Relaxed structures from a DFT study of Gd on Al's site in ScAl7N8 (Cm)

They can include metastable forms and reference structures, such as a clean host or a free molecule. Learned potentials proposed many of the starting structures, and made any amorphous part.

A periodic cell (Al27GdN32Sc4, charge -2, net moment 2 μB), relaxed in DD-RSH-CAM with forces of up to 0.13 eV/Å left:
64
Lattice="-5.0116 6.3218 5.4805 5.0116 6.3218 -5.4805 -5.0257 6.3218 -5.484" pbc="T T T"
Al 0.047 11.031 -8.235
Al -2.524 9.427 -7.361
N -0.638 9.491 -7.413
Gd -2.694 12.644 -7.268
N -0.306 12.644 -7.291
N 2.004 6.323 -5.461
N -2.997 9.488 -5.471
Sc -0.01 9.488 -5.482
Al -4.953 9.556 -5.486
N 2.05 9.55 -5.536
Al -4.953 15.732 -5.486
N -2.996 15.801 -5.471
Al 0.039 6.323 -5.432
N -2.995 12.644 -5.033
Al -2.463 7.884 -4.561
Al 2.571 8.002 -4.619
N -0.604 7.818 -4.531
N -5.58 8.016 -4.527
N -5.627 10.955 -4.459
N -0.552 11.147 -4.478
N -5.627 14.334 -4.459
N -5.58 17.272 -4.527
Al -2.456 11.06 -4.43
Al -2.456 14.229 -4.43
N 1.839 4.448 -2.956
N 1.839 8.197 -2.956
N -3.07 4.707 -2.771
Al -4.964 7.936 -2.755
N -3.07 7.938 -2.771
Al -0.009 4.709 -2.729
Al -0.009 7.936 -2.729
Al -4.988 11.043 -2.736
Al 0.035 11.095 -2.723
Al -4.988 14.246 -2.736
N -3.094 11.009 -2.644
N -3.094 14.28 -2.644
N -0.689 6.323 -2.045
Al -2.555 6.323 -1.877
Al -7.535 9.54 -1.88
N -5.649 9.475 -1.932
N -0.644 12.644 -1.933
N -0.557 3.114 -1.828
Al -2.44 3.187 -1.828
Al -2.44 9.458 -1.829
N -0.557 9.531 -1.828
Al -7.439 12.644 -1.813
N -5.528 12.644 -1.809
Al -2.527 12.644 -1.85
N -2.962 9.416 -0.056
Al -4.937 6.322 0.045
N -2.983 6.322 0.028
Sc -0.025 6.322 -0.043
Sc -5.022 9.479 -0.001
N -7.993 12.644 -0.009
Sc -0.021 12.644 -0.002
Al -2.441 10.965 0.861
Al -7.474 11.084 0.919
N -5.616 11.149 0.95
Al -2.452 4.735 0.957
N -5.563 7.82 1.003
Al -2.452 7.91 0.957
N -3.074 4.814 2.772
N -3.074 7.831 2.772
Al -4.976 7.872 2.758

A periodic cell (Al27GdN32Sc4, charge +1, net moment 1 μB), relaxed in DD-RSH-CAM:
64
Lattice="-5.0116 6.3218 5.4805 5.0116 6.3218 -5.4805 -5.0257 6.3218 -5.484" pbc="T T T"
Al 0.123 11.033 -8.224
N -0.637 9.52 -7.406
Gd -2.528 12.564 -7.376
Al -2.495 9.341 -7.293
N -0.279 12.65 -7.288
N -2.972 6.336 -5.494
Al 0.024 6.334 -5.456
N -3.034 9.509 -5.475
Sc -0.005 9.512 -5.47
N 2.054 9.53 -5.508
Al -4.981 15.81 -5.451
N -3.036 15.801 -5.475
N 1.989 6.328 -5.436
Al -4.992 9.494 -5.446
N -3.076 12.654 -5.261
Al -2.462 7.892 -4.559
Al 2.556 7.991 -4.582
N -0.601 7.827 -4.53
N -5.596 8.002 -4.487
N -5.608 10.953 -4.468
Al -2.475 11.087 -4.462
N -0.583 11.175 -4.484
Al -2.483 14.225 -4.474
N -5.615 14.361 -4.464
N -5.601 17.312 -4.479
N 1.765 4.368 -2.961
N 1.852 8.111 -2.852
N -2.997 4.72 -2.754
Al -0.162 4.706 -2.774
N -3.019 7.935 -2.754
Al -0.019 7.954 -2.77
Al -4.915 7.952 -2.745
Al -4.987 11.043 -2.718
N -3.086 11.043 -2.675
Al 0.026 11.104 -2.72
Al -4.987 14.261 -2.72
N -3.091 14.261 -2.679
N -0.534 6.326 -1.946
Al -7.536 9.548 -1.865
N -5.646 9.476 -1.934
N -0.645 12.65 -1.917
N -0.544 3.137 -1.809
Al -2.442 3.159 -1.814
Al -2.509 6.336 -1.849
Al -2.428 9.483 -1.838
N -0.536 9.513 -1.806
Al -7.448 12.634 -1.825
N -5.536 12.657 -1.824
Al -2.522 12.655 -1.836
Sc -0.006 0.019 0.002
N -2.939 6.331 0.034
N -2.969 9.438 -0.042
Sc -5.038 9.468 -0.009
Al -4.896 6.33 0.063
Sc -0.099 6.335 0.069
Al -2.431 10.993 0.786
Al -7.491 11.084 0.896
N -5.626 11.154 0.935
Al -2.451 4.724 0.965
N -5.6 7.807 0.992
Al -2.454 7.931 0.959
N -3.081 4.799 2.759
N -3.09 7.848 2.755
Al -5.001 7.869 2.753

A periodic cell (Al27GdN32Sc4, charge +2), relaxed in DD-RSH-CAM with forces of up to 0.27 eV/Å left:
64
Lattice="-5.0116 6.3218 5.4805 5.0116 6.3218 -5.4805 -5.0257 6.3218 -5.484" pbc="T T T"
Al 0.112 10.996 -8.229
N -0.651 9.497 -7.411
Al -2.521 9.444 -7.19
Gd -2.165 13.116 -7.144
N -3.417 11.791 -5.992
Sc -4.99 6.342 -5.491
Al 0.039 6.308 -5.461
N 1.988 6.344 -5.496
Sc -0.013 9.478 -5.478
N 2.03 9.543 -5.52
Al -4.993 15.801 -5.476
N -3.026 15.789 -5.518
N -3.049 9.266 -5.402
Al -4.985 9.461 -5.439
N -0.572 7.784 -4.55
Al 2.526 8.001 -4.595
Al -2.529 10.872 -4.586
Al -2.409 7.79 -4.539
N -5.631 7.96 -4.472
N -0.641 11.175 -4.53
N -5.532 14.323 -4.498
N -5.612 17.312 -4.488
N -5.66 10.892 -4.448
Al -2.404 14.579 -4.289
N 1.768 8.218 -2.914
N -3.013 4.649 -2.801
Al -0.069 7.932 -2.771
Al -4.816 7.999 -2.806
N -2.985 7.983 -2.764
N -3.101 11.064 -2.769
Al -5.011 11.039 -2.738
Al -0.014 11.122 -2.749
Al -5.014 14.249 -2.72
N -3.11 14.262 -2.672
Al -0.062 4.8 -2.625
N 1.754 4.845 -1.976
N -0.767 6.379 -1.976
Al -2.68 6.335 -1.861
N -5.674 9.44 -1.928
Al -2.407 9.507 -1.872
Al -7.578 9.648 -1.932
Al -2.509 12.652 -1.892
N -0.639 12.672 -1.931
N -0.551 3.134 -1.812
Al -2.427 3.192 -1.779
N -4.985 6.33 -1.808
N -0.54 9.55 -1.814
N -5.541 12.638 -1.83
Al -7.451 12.691 -1.836
Sc -0.26 6.244 -0.036
Sc -4.983 9.458 -0.026
N -2.926 9.478 -0.024
N -7.945 12.586 -0.014
Al -4.794 6.283 0.095
N -2.895 6.346 0.096
Al -2.363 11.077 0.633
N -5.676 7.766 0.932
Al -7.398 11.101 0.927
Al -2.47 4.706 0.984
Al -2.388 7.96 0.983
N -5.499 11.109 1.01
N -3.122 4.876 2.746
N -3.082 7.953 2.748
Al -4.982 7.892 2.766

A periodic cell (Al27GdN32Sc4, charge -4), relaxed in DD-RSH-CAM with forces of up to 0.16 eV/Å left:
64
Lattice="-5.0116 6.3218 5.4805 5.0116 6.3218 -5.4805 -5.0257 6.3218 -5.484" pbc="T T T"
Al 0.014 10.997 -8.277
Al -2.518 9.432 -7.36
N -0.632 9.473 -7.402
N -0.317 12.635 -7.328
Gd -2.715 12.636 -7.249
N 2.023 9.557 -5.563
Al -4.895 9.716 -5.587
Al -4.895 15.555 -5.588
N -2.968 6.314 -5.47
N -2.917 9.451 -5.453
Sc -0.039 9.459 -5.457
N -2.916 15.821 -5.453
Al 0.063 6.314 -5.375
N -2.959 12.636 -5.037
Al 2.612 8.02 -4.666
N -5.546 8.049 -4.588
N -5.546 17.223 -4.587
N -0.569 7.797 -4.47
Al -2.429 7.86 -4.529
N -0.549 11.148 -4.492
N -5.683 10.974 -4.415
Al -2.461 11.044 -4.445
Al -2.46 14.227 -4.444
N -5.683 14.297 -4.414
N 1.904 4.426 -3.012
N 1.903 8.202 -3.013
N -3.118 4.689 -2.778
N -3.119 7.939 -2.779
Al -4.998 7.952 -2.796
N -3.126 11.014 -2.661
Al -5.015 11.052 -2.731
Al 0.017 11.1 -2.736
Al -5.015 14.219 -2.731
N -3.125 14.258 -2.661
Al 0.045 4.696 -2.577
Al 0.044 7.932 -2.578
N -0.826 6.314 -2.063
N -0.616 3.04 -1.882
Al -2.472 3.173 -1.855
Al -2.641 6.314 -1.88
Al -7.529 9.518 -1.88
N -5.644 9.476 -1.922
Al -2.472 9.454 -1.855
N -0.617 9.587 -1.882
Al -2.537 12.636 -1.868
N -0.658 12.636 -1.945
Al -7.442 12.636 -1.792
N -5.537 12.636 -1.763
Sc -0.05 6.314 -0.148
N -2.989 9.393 -0.082
Al -4.963 6.314 0.021
N -3.036 6.314 0.035
Sc -5.051 9.491 0.023
N -2.982 12.636 -0.002
Sc -0.015 12.635 -0.014
Al -2.399 10.929 0.815
Al -2.481 4.729 0.963
N -5.56 7.801 0.988
Al -2.481 7.899 0.963
Al -7.44 11.089 0.952
N -5.58 11.153 1.011
Al -4.994 7.85 2.745
N -3.095 4.808 2.793
N -3.095 7.819 2.793

A periodic cell (Al27GdN32Sc4, charge -3, net moment 1 μB), relaxed in DD-RSH-CAM with forces of up to 0.10 eV/Å left:
64
Lattice="-5.0116 6.3218 5.4805 5.0116 6.3218 -5.4805 -5.0257 6.3218 -5.484" pbc="T T T"
Al 0.021 11.005 -8.256
Al -2.524 9.428 -7.353
N -0.641 9.48 -7.385
N -0.324 12.639 -7.313
Gd -2.724 12.681 -7.258
N 2.054 9.55 -5.561
Al -4.898 15.576 -5.581
N -2.993 9.473 -5.465
Al -4.951 9.564 -5.498
N -2.923 15.819 -5.468
Al 0.049 6.324 -5.402
Sc -0.002 9.461 -5.449
N -2.982 12.621 -5.03
Al 2.593 7.997 -4.66
N -5.561 8 -4.562
N -5.568 17.211 -4.558
N -0.592 7.804 -4.478
Al -2.447 7.872 -4.544
N -5.634 10.952 -4.466
N -0.553 11.145 -4.496
Al -2.458 11.041 -4.432
Al -2.466 14.22 -4.448
N -5.677 14.307 -4.412
N 1.852 4.451 -2.955
N 1.88 8.216 -3.019
N -3.1 4.692 -2.783
Al -4.978 7.93 -2.776
N -3.09 7.933 -2.77
Al -0.004 4.696 -2.718
Al -5.002 11.048 -2.749
N -3.118 11.013 -2.653
Al 0.024 11.106 -2.742
Al -5.006 14.235 -2.721
N -3.106 14.271 -2.657
Al 0.039 7.931 -2.583
N -0.759 6.263 -2.061
N -5.646 9.472 -1.953
Al -2.597 6.304 -1.882
Al -7.534 9.529 -1.896
N -0.609 9.592 -1.873
Al -2.534 12.636 -1.862
N -0.653 12.648 -1.943
N -0.568 3.1 -1.841
Al -2.45 3.185 -1.849
Al -2.465 9.463 -1.837
Al -7.442 12.642 -1.805
N -5.534 12.637 -1.786
Sc -0.034 6.365 -0.095
N -2.996 9.401 -0.062
Al -4.952 6.314 0.025
N -3.009 6.315 0.028
Sc -5.061 9.474 -0.011
N -7.989 12.641 -0.003
N -2.996 12.631 0.006
Sc -0.02 12.599 -0.012
Al -2.452 4.73 0.948
Al -2.428 10.935 0.853
Al -7.461 11.088 0.928
N -5.566 7.805 0.997
Al -2.482 7.903 0.965
N -5.599 11.147 0.959
N -3.08 4.817 2.769
N -3.092 7.829 2.787
Al -4.986 7.868 2.755
